Computed values

## ordered In0.5Al0.5As0.25Sb0.75 (P3m1), neutral Sb-on-In antisite defect (next to 4 Sb), 32-atom cell, chemical potentials of the pure elements
DFT (r2SCAN) results
formation energy: 1.6 eV

## Ba3Cu3Si2 (R-3m), neutral Cu-on-Si antisite defect, 32-atom cell, chemical potentials of the pure elements
hybrid DFT (HSE06) results
remark: doubtful: it includes the strain energy of another functional's geometry
formation energy: 2.1 eV

## BiGa2P (I-42d), neutral vacancy on the Bi sublattice, 32-atom cell, chemical potentials of the pure elements
N12 results
remark: doubtful: it includes the strain energy of another functional's geometry
formation energy: 2.2 eV

## RuFeIr4 (Pmmm), neutral Ru-on-Ir antisite (next to 4 Fe, 7 Ir and 1 Ru), 36-atom cell, from the pure elements
DFT (r2SCAN) results
formation energy: 0.2 eV